DFT results

According to HSE, RbFeO3 (space group R-3m) has a D(E) averaged from about 0.4 eV below to about 0.4 eV above E$_F$ of 0.296 states/eV per atom.
According to rVV10, Hf$_3$WSe$_5$Te$_3$ (space group P3m1) has a D(E) averaged from about 0.4 eV below to about 0.4 eV above E$_F$ of 0.354 states/eV per atom, a Hill-averaged shear modulus G$_H$ of 22.29 GPa, a polycrystalline Young's modulus (Hill) of 55.06 GPa, a C11 of 93.58 GPa, a C12 of 20.13 GPa and a C13 of 14.29 GPa.
At the optB86b-vdW level, PbNbP$_2$O$_8$ (space group C2/m) (remark: doubtful: a missing or small moment may come from starting with too little spin, or none) shows a D(E) averaged from about 0.4 eV below to about 0.4 eV above E$_F$ of 0.466 states/eV per atom.
According to r²SCAN, Ba2MgInAu4Zn4 (space group C2/m) has a D(E) averaged from about 0.4 eV below to about 0.4 eV above E$_F$ of 0.408 states/eV per atom.
At the r²SCAN level, Ba$_3$Fe$_2$PbO$_9$ (space group P$\bar{3}$m1) (remark: not the ground state) shows a D(E) averaged from about 0.4 eV below to about 0.4 eV above E$_F$ of 0.113 states/eV per atom, a spin polarization near E$_F$ of 72.18 % and a largest single-site spin moment (m$_{max}$) of 3.375 μB.
According to LDA, Nb2Ru (space group C2/m) has a D(E) averaged from about 0.4 eV below to about 0.4 eV above E$_F$ of 0.890 states/eV per atom.
At the AM05 level, PdPt$_5$Ge$_3$ (space group Amm2) shows a D(E) averaged from about 0.4 eV below to about 0.4 eV above E$_F$ of 0.244 states/eV per atom.
At the HSE level, Al3GaN2AsP (space group Cm) shows a D(E) averaged from about 0.4 eV below to about 0.4 eV above E$_F$ of 0.081 states/eV per atom and an energy of mixing ΔE$_{mix}$ (reference states: Al$_3$GaN$_2$As$_2$ and Al$_3$GaN$_2$P$_2$, both in space group Cmm2) of 4.634 meV/atom.
According to rev-vdW-DF2, Zr$_2$TaRu$_6$Al$_3$ (space group Cmmm) has a D(E) averaged from about 0.4 eV below to about 0.4 eV above E$_F$ of 0.435 states/eV per atom.
According to GGA-PBEsol, GaAl5N5P (space group P3m1) (+2% biaxial strain in the (0001) plane) has a D(E) averaged from about 0.4 eV below to about 0.4 eV above E$_F$ of 0.068 states/eV per atom and a mean in-plane stress σ$_∥$ (positive = tensile) of 5.596 GPa.
At the HSE level, BaCa$_4$Zn (space group P4/mmm) shows a D(E) averaged from about 0.4 eV below to about 0.4 eV above E$_F$ of 0.925 states/eV per atom.
At the HSE level, MnRu$_2$Al (space group R$\bar{3}$m) shows a D(E) averaged from about 0.4 eV below to about 0.4 eV above E$_F$ of 0.485 states/eV per atom and a largest single-site spin moment (m$_{max}$) of 3.648 μB.
At the WC level, yttrium monosilicide (space group P2$_1$/m) shows a D(E) averaged from about 0.4 eV below to about 0.4 eV above E$_F$ of 0.551 states/eV per atom.
At the r²SCAN+D3(BJ) level, Y$_6$P$_3$TeSe$_2$ (space group C2/m) (constrained to the Sc$_6$P$_3$TeSe$_2$ lattice) shows a D(E) averaged from about 0.4 eV below to about 0.4 eV above E$_F$ of 0.281 states/eV per atom.
At the r²SCAN level, Fe$_3$IrN (space group Pm$\bar{3}$m) (remark: doubtful: two programs disagree under PBEsol) shows a D(E) averaged from about 0.4 eV below to about 0.4 eV above E$_F$ of 0.713 states/eV per atom.
According to rVV10, NbMo3S2Se6 (space group P3m1) has a D(E) averaged from about 0.4 eV below to about 0.4 eV above E$_F$ of 0.235 states/eV per atom.
According to r²SCAN, ordered Ta$_{0.25}$Nb$_{0.75}$Ga (space group Cm) has a D(E) averaged from about 0.4 eV below to about 0.4 eV above E$_F$ of 0.278 states/eV per atom, a highest Γ-point phonon frequency of the simulation cell of 304.6 cm⁻¹ and an energy of mixing ΔE$_{mix}$ (reference states: NbGa and TaGa, both in space group Cmcm) of -1.452 meV/atom.
At the HISS level, Sn$_7$Ge$_6$PbSi$_2$ (space group Pm) shows a D(E) averaged from about 0.4 eV below to about 0.4 eV above E$_F$ of 0.028 states/eV per atom and an energy of mixing ΔE$_{mix}$ (reference states: Sn$_7$Ge$_6$Si$_3$ and Sn$_7$Ge$_6$Pb$_3$, both in space group Pm) of 16.66 meV/atom.
According to HSE, ordered InSb$_{0.5}$As$_{0.5}$ (space group P4/mmm) has a D(E) averaged from about 0.4 eV below to about 0.4 eV above E$_F$ of 0.478 states/eV per atom, a highest Γ-point phonon frequency of the simulation cell of 157.3 cm⁻¹ and an energy of mixing ΔE$_{mix}$ (reference states: InAs and InSb, both in space group Fm$\bar{3}$m) of 44.67 meV/atom.
According to HSE, Fe3N2 (space group I4/mmm) (-0.75% uniaxial strain along [100]) (remark: not the ground state) has a D(E) averaged from about 0.4 eV below to about 0.4 eV above E$_F$ of 0.325 states/eV per atom, a largest single-site spin moment (m$_{max}$) of 3.765 μB, an E(ε) − E(0) of 0.515 meV/atom and a uniaxial stress (+ tensile, − compressive) of -2.146 GPa.
According to PBEsol+SOC, FeCu$_3$Si$_6$N$_6$ (space group P$\bar{3}$1m) has a D(E) averaged from about 0.4 eV below to about 0.4 eV above E$_F$ of 0.692 states/eV per atom.
At the r²SCAN level, manganese diphosphide (space group P6/mmm) (remark: not the ground state) shows a D(E) averaged from about 0.4 eV below to about 0.4 eV above E$_F$ of 0.576 states/eV per atom, a highest Γ-point phonon frequency of the simulation cell of 194.4 cm⁻¹ and a largest single-site spin moment (m$_{max}$) of 4.174 μB.
According to HSE, scandium monoselenide (space group P6$_3$/mmc) has a D(E) averaged from about 0.4 eV below to about 0.4 eV above E$_F$ of 0.472 states/eV per atom and a highest Γ-point phonon frequency of the simulation cell of 256.3 cm⁻¹.
At the r²SCAN level, Au$_6$ZnCu$_2$ (space group P$\bar{1}$) shows a D(E) averaged from about 0.4 eV below to about 0.4 eV above E$_F$ of 0.278 states/eV per atom and a highest Γ-point phonon frequency of the simulation cell of 184.6 cm⁻¹.